{"compound": "a shorted capacitor of polar (Pca21) ZrO2 (001) between Mo(110) electrodes", "system": "10 cation planes thick, bcc Mo strained to fit the film, abrupt single-domain model, polarization counted from cubic fluorite", "method": "RPBE on r2SCAN+rVV10 geometries", "remark": "the same calculation in r2SCAN+rVV10 missed its lab check; includes any change in the interface's bonding", "switching-induced shift of the electron injection barrier (P away from minus toward the electrode) [eV]": 0.02}
{"compound": "bare Si(100), with buckled dimers (p(2×2))", "system": "band of the Si-Cl stretch of Cl bonded to Si (one mode per cell) at the reacting site after the step MoO2Cl2 → MoO2Cl* + Cl*, 1.2 nm² cell", "method": "rev-vdW-DF2", "remark": "the product may have lower forms", "average length of the stretching bonds [angstrom]": 2.091}
{"compound": "β-Si3N4(0001) with 6.0 NH2 and 6.0 NH per nm²", "system": "band of the skeletal bend at CH bonded to two C and Ru (mixed with the antisymmetric Ru-C stretch of CH bonded to two C and Ru; one mode per cell) at the reacting site after the step N-H* + Ru(EtCp)(dmpd) → N-Ru(EtCp)* + Hdmpd (dmpd = 2,4-dimethylpentadienyl), 1.5 nm² cell", "method": "DFT (PBEsol)", "remark": "such values missed their lab check in r2SCAN+rVV10; the product may have lower forms", "harmonic vibrational frequency [cm-1]": 563}
{"compound": "Re", "space_group": "P63/mmc", "system": "vacancy-mediated lithium diffusion, Re-site substitutional–vacancy pair, vacancy also on the Re site", "method": "optB86b-vdW on r2SCAN geometries", "remark": "not checked against measurements", "3D migration barrier [eV]": 1.66, "highest transition-state energy among the impurity hops, referenced to the ground-state impurity–vacancy complex [eV]": 0.87, "solute–vacancy binding enthalpy at 0 K (positive when the pair is bound) [eV]": 0.14}
{"compound": "HfO2", "space_group": "Pca21", "system": "C on O's site next to interstitial H, charge +3, at a 3-fold site of O, C1 symmetry, local vibrational mode: the 2nd highest of 5, a bend or wag of H across its bond to C", "method": "r2SCAN meta-GGA", "harmonic frequency [cm-1]": 1366, "wavenumber ν̃ in the harmonic approximation for ²H on the defect's H site [cm-1]": 1004, "harmonic vibrational wavenumber after ¹²C → ¹³C isotopic substitution of the defect's C [cm-1]": 1364}
{"compound": "HfSiO4", "space_group": "I41/amd", "system": "aluminum incorporated on the silicon sublattice neighboring nitrogen incorporated on the oxygen sublattice, charge +1, spin 1/2, about C1 symmetry, nucleus: Hf with 7 O at 2.01 to 2.43 Å and 1 N at 2.15 Å, 2.15 Å from the atom with the most spin", "method": "HSE06 hybrid DFT", "remark": "this charge is never the stable one; the isotropic part lacks core polarization", "A_iso(¹⁷⁷Hf) [MHz]": -14.6, "¹⁷⁷Hf dipolar HFC A_dip (A∥ = A_iso + 2A_dip) [MHz]": -0.75}
{"compound": "Ge", "system": "tellurium substitutional, q = +1, 1 unpaired spin, defect density 1e20 cm⁻³, without phonon-carrier scattering", "method": "PBEsol (partly with r2SCAN force constants) + T-matrix and Boltzmann transport", "remark": "the same calculation in r2SCAN missed its lab check on dopants that give free carriers; leaves out scattering by the defect's spin or reorientation; from a small supercell, whose images affect the defect strongly; the host's gap nearly or wholly closes in this functional", "phonon thermal conductivity at 300 K with the defect's mass mismatch but unchanged force constants [W/m·K]": 43.1, "κ_lat at 300 K with the defect modeled as a pure force-constant perturbation [W/m·K]": 38.3}
{"compound": "amorphous oxide with a metal composition of In:Ga:Zn = 1:3:6", "system": "O atom (bonded to 1 In and 3 Zn; 3.96 Å from the defect) at interstitial H (charge -1; as a hydroxyl; nearest metals Zn at 2.4 Å, In at 2.6 Å, Ga at 2.6 Å, Ga at 2.6 Å and Zn at 2.7 Å)", "method": "r2SCAN meta-GGA", "remark": "such values missed their lab check; a learned potential made the glass; metals trap two of the electrons, and in HSE06 such forms are almost never as stable as charge +1", "NQCC C_Q for ¹⁷O [MHz]": 2.86, "ηQ": 0.34}
{"compound": "AlN", "system": "yttrium incorporated on the aluminum sublattice neighboring yttrium incorporated on the aluminum sublattice, charge -1, spin 1/2, about Cs symmetry, nucleus: Al with 4 N at 1.82 to 1.91 Å, 3.13 Å from the atom with the most spin, mean of 2 alike", "method": "DD-PBE0 on HSE06 geometries", "²⁷Al CQ [MHz]": 4.74, "integrated spin magnetization in the atom's Voronoi volume [electrons]": 0.007}
{"compound": "bare Ta(110)", "system": "ordered monolayer of the phosphonic acid C11H23O3P (R-PO(OH)2 → RPO3H* + ½ H2, R = undec-10-enyl), 3.72 molecules per nm², 2 per cell", "method": "rev-vdW-DF2", "remark": "not checked against measurements", "grafting energy per molecule from the vapour onto the ungrafted surface (favourable when negative) [eV]": -3.92, "energy change per unit area on reaction of the gas with the uncoated surface (negative if energy is released) [eV/nm²]": -14.6, "work function of the surface without the monolayer [eV]": 5.02}
{"compound": "amorphous In-Zn-O with In:Zn = 2:1", "system": "In atom (bonded to 6 O at 2.13 to 2.37 Å), undefected host, quenched structure no. 8", "method": "r2SCAN with semicore states", "remark": "such values missed their lab check, which had only other elements; a learned potential made the glass", "QCC C_Q for In-115 [MHz]": 171}
{"compound": "W", "space_group": "Pm-3n", "system": "Br trapped at a vacancy, the lowest of the inequivalent W sites, Br next to 10 W, including the vacancy's formation, Br taken from HBr with release of H2", "method": "RPBE on rescaled r2SCAN geometries", "remark": "not checked against measurements", "solution energy without ZPE correction [eV]": 5.64, "solution energy including r2SCAN zero-point energy [eV]": 5.65}